1. TiTaW2Si2 (space group Fmm2): r2SCAN meta-GGA density of states N(E) averaged over approximately E$_{F}$ ± 0.2 eV 0.705 states/eV per atom, isotropically averaged Drude plasma energy 4.132 eV, directionally averaged resistivity–mean free path product 11.45 10⁻¹⁶ Ω m²
2. Cu2HgGeSe2Te2 (space group Fmm2), +0.8% biaxial strain in the (010) plane: r2SCAN+SOC density of states N(E) averaged over approximately E$_{F}$ ± 0.2 eV 0.065 states/eV per atom
3. Sn$_{3}$C$_{6}$Si (space group R3m, #160): r2SCAN+rVV10 density of states N(E) averaged over approximately E$_{F}$ ± 0.2 eV 0.085 states/eV per atom
4. Ti3S2Se4 (space group P3m1), +0.5% biaxial strain in the (0001) plane: HSE06+D3(BJ) density of states N(E) averaged over approximately E$_{F}$ ± 0.2 eV 0.112 states/eV per atom, energy difference ΔE with respect to the unstrained lattice 0.508 meV atom⁻¹, mean in-plane stress σ$_{∥}$ (positive = tensile) 0.867 GPa
5. TiNiPt$_{5}$ (space group P4/mmm, #123): DFT (PBEsol) density of states N(E) averaged over approximately E$_{F}$ ± 0.2 eV 1.478 states/eV per atom, spin polarization near the Fermi level -15.96 %, maximum site-projected spin moment 0.522 μB
6. PdSi2 (space group Fm-3m), on the lattice of PdAl2: HSE06 hybrid DFT density of states N(E) averaged over approximately E$_{F}$ ± 0.2 eV 0.264 states/eV per atom, mean Fermi speed 9.761 10⁵ m/s
7. YFeAl$_{2}$ (space group Cmcm, #63): HSE12s (remark: doubtful: the cell isn't fully relaxed) density of states N(E) averaged over approximately E$_{F}$ ± 0.2 eV 0.449 states/eV per atom, spin polarization near the Fermi level -38.03 %, maximum site-projected spin moment 3.443 μB
8. RuRhP (space group F-43m): r2SCAN meta-GGA density of states N(E) averaged over approximately E$_{F}$ ± 0.2 eV 0.928 states/eV per atom, mean Fermi speed 4.855 10⁵ m/s, shear modulus (VRH average) 71.22 GPa, Hill-averaged Young's modulus 195.3 GPa, C11 492.8 GPa, C12 133.2 GPa
9. VTa4 (space group R-3m): r2SCAN meta-GGA density of states N(E) averaged over approximately E$_{F}$ ± 0.2 eV 1.404 states/eV per atom, isotropically averaged Drude plasma energy 6.859 eV, basal-plane Drude plasma energy ħω_p 6.789 eV, c-axis unscreened plasma energy 6.995 eV, directionally averaged resistivity–mean free path product 5.318 10⁻¹⁶ Ω m², ρλ perpendicular to the c-axis 5.372 10⁻¹⁶ Ω m²
10. YPd2Al (space group P63/mmc): WC density of states N(E) averaged over approximately E$_{F}$ ± 0.2 eV 0.566 states/eV per atom
11. PbSi$_{4}$C (space group Imm2, #44): DFT (PBEsol) density of states N(E) averaged over approximately E$_{F}$ ± 0.2 eV 0.288 states/eV per atom
12. Hf$_{4}$CoP (space group I422, #97): r2SCAN meta-GGA density of states N(E) averaged over approximately E$_{F}$ ± 0.2 eV 0.863 states/eV per atom, isotropically averaged Drude plasma energy 2.385 eV, basal-plane Drude plasma energy ħω_p 2.180 eV, c-axis unscreened plasma energy 2.750 eV, directionally averaged resistivity–mean free path product 19.92 10⁻¹⁶ Ω m², ρλ perpendicular to the c-axis 22.03 10⁻¹⁶ Ω m²
13. NbPdGe (space group P$\bar{6}$m2, #187), on the lattice of HfPdGe: HSE06 hybrid DFT density of states N(E) averaged over approximately E$_{F}$ ± 0.2 eV 0.558 states/eV per atom, mean Fermi speed 3.463 10⁵ m/s
14. CoCN$_{2}$ (cobalt carbodiimide) (space group P6$_{3}$/mmc, #194), -3% biaxial strain in the (0001) plane: r2SCAN meta-GGA density of states N(E) averaged over approximately E$_{F}$ ± 0.2 eV 0.321 states/eV per atom, energy difference ΔE with respect to the unstrained lattice 13.46 meV atom⁻¹, mean in-plane stress σ$_{∥}$ (positive = tensile) -8.474 GPa
15. HfTi$_{3}$Zr$_{4}$N$_{2}$ (space group Fmmm, #69): DFT (PBEsol) density of states N(E) averaged over approximately E$_{F}$ ± 0.2 eV 0.920 states/eV per atom
16. SrLaZn$_{2}$Si$_{2}$ (space group P$\bar{3}$m1, #164): HSE12s (remark: doubtful: the average over energy may be far from the value at the Fermi level itself, and can even change the other way) density of states N(E) averaged over approximately E$_{F}$ ± 0.2 eV 0.353 states/eV per atom
17. Hf$_{3}$Pt$_{2}$ (space group P$\bar{3}$m1, #164): rev-vdW-DF2 density of states N(E) averaged over approximately E$_{F}$ ± 0.2 eV 0.930 states/eV per atom
18. BaCo$_{2}$GeP (space group I4mm, #107): OFR2 density of states N(E) averaged over approximately E$_{F}$ ± 0.2 eV 0.523 states/eV per atom
19. CoZn$_{3}$ (space group I4/mmm, #139): HSE06 hybrid DFT (remark: doubtful: a missing or small moment may come from starting with too little spin, or none) density of states N(E) averaged over approximately E$_{F}$ ± 0.2 eV 0.359 states/eV per atom, mean Fermi speed 5.882 10⁵ m/s
20. SrZnAg (space group P$\bar{6}$m2, #187): HSE06 hybrid DFT density of states N(E) averaged over approximately E$_{F}$ ± 0.2 eV 0.482 states/eV per atom, mean Fermi speed 7.250 10⁵ m/s
21. WRu$_{2}$Cu (space group Pmmm, #47): optB88-vdW density of states N(E) averaged over approximately E$_{F}$ ± 0.2 eV 0.563 states/eV per atom, mean Fermi speed 3.615 10⁵ m/s
22. SrAgPdGe$_{2}$ (space group I$\bar{4}$m2, #119): WC density of states N(E) averaged over approximately E$_{F}$ ± 0.2 eV 0.458 states/eV per atom
23. Pd$_{5}$In (space group P$\bar{6}$m2, #187): HSE06 hybrid DFT density of states N(E) averaged over approximately E$_{F}$ ± 0.2 eV 0.830 states/eV per atom
24. Al$_{2}$Ir (space group C2/m, #12): DFT-LDA density of states N(E) averaged over approximately E$_{F}$ ± 0.2 eV 0.380 states/eV per atom
25. Ru$_{2}$RhAl$_{3}$ (space group Cmmm, #65): rSCAN density of states N(E) averaged over approximately E$_{F}$ ± 0.2 eV 0.611 states/eV per atom
26. ScPtCuIn (space group F$\bar{4}$3m, #216): DFT (PBEsol) density of states N(E) averaged over approximately E$_{F}$ ± 0.2 eV 0.509 states/eV per atom, mean Fermi speed 5.640 10⁵ m/s, shear modulus (VRH average) 38.87 GPa, Hill-averaged Young's modulus 106.5 GPa, C11 155.9 GPa, C12 125.9 GPa
27. LaNi$_{2}$As$_{2}$ (space group I4/mmm, #139), +1.5% biaxial strain in the (001) plane, other dimensions held: SCAN density of states N(E) averaged over approximately E$_{F}$ ± 0.2 eV 0.509 states/eV per atom
28. YTiN$_{2}$ (space group R$\bar{3}$m, #166): optB88-vdW density of states N(E) averaged over approximately E$_{F}$ ± 0.2 eV 0.344 states/eV per atom, mean Fermi speed 5.512 10⁵ m/s
29. CoAl$_{4}$ (space group I4/mmm, #139), +3.38% shear strain between [110] and [001]: HSE06 hybrid DFT density of states N(E) averaged over approximately E$_{F}$ ± 0.2 eV 0.313 states/eV per atom
30. Cu$_{3}$PS$_{4}$ (copper thiophosphate) (space group P$\bar{4}$3m, #215), on the lattice of Cu3PSe4: vdW-DF3-opt1 density of states N(E) averaged over approximately E$_{F}$ ± 0.2 eV 0.363 states/eV per atom
31. MoPt (space group P4/mmm): r2SCAN+rVV10 density of states N(E) averaged over approximately E$_{F}$ ± 0.2 eV 0.784 states/eV per atom, mean Fermi speed 4.801 10⁵ m/s, isotropically averaged Drude plasma energy 6.783 eV, basal-plane Drude plasma energy ħω_p 7.177 eV, c-axis unscreened plasma energy 5.915 eV, directionally averaged resistivity–mean free path product 6.932 10⁻¹⁶ Ω m²
32. SrPd$_{5}$ (space group P6/mmm, #191): r2SCAN meta-GGA density of states N(E) averaged over approximately E$_{F}$ ± 0.2 eV 0.873 states/eV per atom